First-principles data

According to DFT-r2SCAN, the Ba4 Ir2 O9(01-12) surface in P-3m1 (terminated by half a layer of O over Ir, 2 O and BaO) has a tensile surface stress τ averaged over in-plane directions of -0.5 N/m.
At the r2SCAN+rVV10 level, the Sm1 Te2(111) surface in P4/nmm (terminated by Sm over Te) shows a tensile surface stress τ averaged over in-plane directions of 1.5 N/m.
According to DFT-r2SCAN, the C2 Nb2 Zr1(011) surface in Immm (terminated by Nb over C) has a tensile surface stress τ averaged over in-plane directions of 2.3 N/m.
According to DFT-r2SCAN, the (111) surface of CuAl2O4 in Fd-3m (ending in half a plane of Al over Cu) has a tensile surface stress τ averaged over in-plane directions of 0.7 N/m.
According to r2SCAN+rVV10, the (101) surface of Rb2SnTe5 in I4/mcm (ending in half a plane of RbTe over Te) has a tensile surface stress τ averaged over in-plane directions of 0.2 N/m.
At the DFT-r2SCAN level, the Ce1 Cu1 Sb2(100) surface in P4/nmm (terminated by Ce1 Cu1 Sb2 over Ce1 Cu1 Sb2) shows a tensile surface stress τ averaged over in-plane directions of 0.6 N/m.
At the DFT-r2SCAN level, the Co2 Cu1 Y2(011) surface in Immm (terminated by half a layer of Cu over Co) shows a tensile surface stress τ averaged over in-plane directions of 1.1 N/m.
According to DFT-r2SCAN, the Nb5 Se4(110) surface in I4/m (terminated by Se over Nb) has a tensile surface stress τ averaged over in-plane directions of -0.9 N/m.
According to DFT-r2SCAN, the Al1 Au1 Dy1(100) surface in Pnma (terminated by Dy over Al) has a tensile surface stress τ averaged over in-plane directions of 0.3 N/m.
According to DFT-r2SCAN, the H5 Mn1 Rb3(100) surface in I4/mcm (terminated by Rb over 2 H) has a tensile surface stress τ averaged over in-plane directions of 0.0 N/m.
According to DFT-r2SCAN, the (111) surface of PdAl2 in Fm-3m (ending in Al over Pd) has a tensile surface stress τ averaged over in-plane directions of -2.1 N/m.
According to DFT-r2SCAN, the Al2 Sb1 Y5(101) surface in I4/mcm (terminated by half a layer of Y over Y and Al) has a tensile surface stress τ averaged over in-plane directions of 0.7 N/m.